First-principles data

HSE06 with spin–orbit coupling run on Zn0.625Mg0.375Se/Cd0.25Mg0.75S on GaAs(110) finished: CBO (second layer relative to the first layer) = -0.00514 eV, VBO (first layer relative to the second layer) = 1.03 eV, calculated E_g(first layer) = 2.69 eV, calculated E_g(second layer) = 3.71 eV